r²SCAN gives baddeleyite-type NbON a crystallographic density Dx of 6.34 g/cc, a formation energy ΔEcp relative to the most competing phases of -68 meV/atom and a cohesive energy of 6.66 eV/atom.
optB86b-vdW predicts that Sr2N [R-3m] has a crystallographic density Dx of 3.64 g/cc, a formation energy ΔEcp relative to the most competing phases of -88 meV/atom and a N(EF) of 0.33 per eV per atom. As measured, it has a density of 3.547 g/cm³ (X-ray).
r²SCAN predicts that HoPd5As [P4/mmm, No. 123] has a crystallographic density Dx of 10.95 g/cc, a formation energy ΔEcp relative to the most competing phases of -45 meV/atom and a N(EF) of 0.27 per eV per atom.
r2SCAN+U predicts that Mn5VO8 [P-1, No. 2] has a crystallographic density Dx of 4.64 g/cc and a formation energy ΔEcp relative to the most competing phases of -5 meV/atom.
r²SCAN gives CaF2-type NiSi2 a crystallographic density Dx of 4.88 g/cc, a formation energy ΔEcp relative to the most competing phases of -27 meV/atom and a N(EF) of 0.27 per eV per atom. When NiSi2 (Fm-3m) is measured, the density is 4.83 g/cm³ (cubic, 298 K).
r2SCAN+rVV10 predicts that MgIn2GeN4 [I-42m, No. 121] has a crystallographic density Dx of 5.88 g/cc, a formation energy ΔEcp relative to the most competing phases of 39 meV/atom and a cohesive energy of 4.23 eV/atom.
r2SCAN+rVV10 gives Au2(SeO3)2(SeO4) [Cmc21, No. 36] a crystallographic density Dx of 6.03 g/cc, a formation energy ΔEcp relative to the most competing phases of 8 meV/atom and a cohesive energy of 3.48 eV/atom.
r²SCAN predicts that SrCuSn2 [Cmcm] has a crystallographic density Dx of 6.33 g/cc, a formation energy ΔEcp relative to the most competing phases of -6 meV/atom, a cohesive energy of 3.50 eV/atom and a N(EF) of 0.33 per eV per atom.
r2SCAN+rVV10 predicts that PdTi3Se6 [R-3, No. 148] has a crystallographic density Dx of 5.92 g/cc, a formation energy ΔEcp relative to the most competing phases of 4 meV/atom, a cohesive energy of 4.72 eV/atom and a N(EF) of 0.32 per eV per atom.
r²SCAN gives Na2N2F [R-3m, No. 166] a crystallographic density Dx of 2.43 g/cc, a formation energy ΔEcp relative to the most competing phases of 20 meV/atom, a cohesive energy of 3.77 eV/atom and a N(EF) of 0.39 per eV per atom.
r²SCAN gives Na2MnGeO4 [Pc, No. 7] a crystallographic density Dx of 3.57 g/cc, a formation energy ΔEcp relative to the most competing phases of 3 meV/atom and a cohesive energy of 4.52 eV/atom.
r²SCAN predicts that RbY3S4 [P63/mmc, No. 194] has a crystallographic density Dx of 4.15 g/cc, a formation energy ΔEcp relative to the most competing phases of 11 meV/atom, a cohesive energy of 5.32 eV/atom and a N(EF) of 0.33 per eV per atom.
PBEsol gives L11 NiCu a crystallographic density Dx of 9.44 g/cc, a formation energy ΔEcp relative to the most competing phases of 11 meV/atom and a N(EF) of 0.78 per eV per atom.
r²SCAN predicts that Li5YS4 [Immm] has a crystallographic density Dx of 2.26 g/cc, a formation energy ΔEcp relative to the most competing phases of 44 meV/atom and a cohesive energy of 4.09 eV/atom.
r²SCAN predicts that CdAlSbTe [Pmn21, No. 31] has a crystallographic density Dx of 5.04 g/cc, a formation energy ΔEcp relative to the most competing phases of 8 meV/atom and a cohesive energy of 2.78 eV/atom.
r²SCAN predicts that η-Mo3Mn3C has a crystallographic density Dx of 8.52 g/cc, a formation energy ΔEcp relative to the most competing phases of 11 meV/atom, a cohesive energy of 4.93 eV/atom and a N(EF) of 0.52 per eV per atom.
r²SCAN gives Na2ZrSe3 [C2/m] a crystallographic density Dx of 4.32 g/cc, a formation energy ΔEcp relative to the most competing phases of -84 meV/atom and a cohesive energy of 4.12 eV/atom.
r2SCAN+U+rVV10 predicts that Ga2Mo3O12 [Pbcn] has a crystallographic density Dx of 3.89 g/cc and a formation energy ΔEcp relative to the most competing phases of 29 meV/atom.
r2SCAN+U predicts that Cu3Co3Te2O12 [R-3, No. 148] has a crystallographic density Dx of 6.14 g/cc and a formation energy ΔEcp relative to the most competing phases of -6 meV/atom.
r²SCAN predicts that Y5SeS4 [I4/m, No. 87] has a crystallographic density Dx of 5.00 g/cc, a formation energy ΔEcp relative to the most competing phases of 14 meV/atom, a cohesive energy of 5.69 eV/atom and a N(EF) of 0.46 per eV per atom.
r²SCAN predicts that AgCuZnSnTe4 [I-4, No. 82] has a crystallographic density Dx of 5.91 g/cc, a formation energy ΔEcp relative to the most competing phases of 5 meV/atom and a cohesive energy of 2.85 eV/atom.
r²SCAN predicts that Y4ThN4 [I4/m, No. 87] has a crystallographic density Dx of 6.94 g/cc, a formation energy ΔEcp relative to the most competing phases of 112 meV/atom, a cohesive energy of 6.25 eV/atom and a N(EF) of 0.39 per eV per atom.
r2SCAN+rVV10 predicts that YVO2(SeO3)2 [Aem2] has a crystallographic density Dx of 4.70 g/cc, a formation energy ΔEcp relative to the most competing phases of 1 meV/atom and a cohesive energy of 5.17 eV/atom. When YVO2(SeO3)2 (phase not stated) is measured, the density is 4.571 g/cm³ (orthorhombic, space group Amb2 setting, X-ray diffraction).
r²SCAN gives YCuSi2 [Cmcm] a crystallographic density Dx of 5.14 g/cc, a formation energy ΔEcp relative to the most competing phases of 39 meV/atom and a N(EF) of 0.20 per eV per atom.
r²SCAN gives Y3C2 [C2/m, No. 12] a crystallographic density Dx of 4.70 g/cc, a formation energy ΔEcp relative to the most competing phases of 21 meV/atom, a cohesive energy of 5.94 eV/atom and a N(EF) of 0.03 per eV per atom.
r²SCAN gives K2Zn3SiAs4 [Ibam, No. 72] a crystallographic density Dx of 4.26 g/cc, a formation energy ΔEcp relative to the most competing phases of 8 meV/atom and a cohesive energy of 2.69 eV/atom.
r2SCAN+rVV10 gives Ag2S3 [Fdd2, No. 43] a crystallographic density Dx of 4.64 g/cc, a formation energy ΔEcp relative to the most competing phases of 113 meV/atom and a cohesive energy of 3.10 eV/atom.
r²SCAN predicts that BaAs2O6 [C2/c, No. 15] has a crystallographic density Dx of 4.96 g/cc, a formation energy ΔEcp relative to the most competing phases of 10 meV/atom and a cohesive energy of 4.66 eV/atom.
r²SCAN predicts that CrNi9Al2 [P4/mmm, No. 123] has a crystallographic density Dx of 8.03 g/cc, a formation energy ΔEcp relative to the most competing phases of 4 meV/atom, a cohesive energy of 4.66 eV/atom and a N(EF) of 0.74 per eV per atom.
r²SCAN predicts that ZnSnO2 [C2/m] has a crystallographic density Dx of 5.87 g/cc, a formation energy ΔEcp relative to the most competing phases of 128 meV/atom and a cohesive energy of 3.99 eV/atom.
r2SCAN+rVV10 gives VMo2O6 [P42/mnm, No. 136] a crystallographic density Dx of 5.93 g/cc, a formation energy ΔEcp relative to the most competing phases of 29 meV/atom, a cohesive energy of 6.09 eV/atom and a N(EF) of 0.31 per eV per atom.
r²SCAN predicts that Li6Sb2As [P-62m] has a crystallographic density Dx of 3.63 g/cc, a formation energy ΔEcp relative to the most competing phases of 18 meV/atom, a cohesive energy of 2.62 eV/atom and a N(EF) of 0.22 per eV per atom.